* V3Ni2Al13 intermetallic (space group I4/mmm, tetragonal): r²SCAN computed electronic band gap 0.00 eV
* Gd3Ni3Bi4 intermetallic (space group I-43d, cubic), temperature: 1200: PET-OMat, by classical dynamics at 300 K linear thermal expansion coefficient at 300 K from molecular dynamics with a universal interatomic potential 16.9 ×10⁻⁶ K⁻¹
* Mn4Si (space group R-3m): r²SCAN magnetic moment per atom 0.00 μB/atom
* Zr2Si (zirconium silicide) (space group I4/mcm, tetragonal): GGA-PBE bulk elastic modulus 127 GPa
* La4IrSbSe2 (space group I4/mmm, tetragonal): GGA-PBE magnetic moment per atom 0.00 μB/atom
* KMo2F6 (space group I-4m2): r²SCAN+U site magnetic moment (max.) 2.28 μ_B, net magnetization 0.07 T, E(lowest non-FM order) − E(FM) -36 meV per magnetic atom
* Li2BaSrP2 (lithium barium strontium phosphide) (space group P-3m1, trigonal): r²SCANh computed electronic band gap 1.82 eV
* YFe3CoB4 (yttrium iron cobalt boride) (space group P2_1/m, monoclinic): r²SCAN D_calc 6.70 g/cm3, energy relative to competing phases 135 meV atom⁻¹, cohesive energy (E_coh) 5.60 eV/atom, N(E_F) 0.34 per eV per atom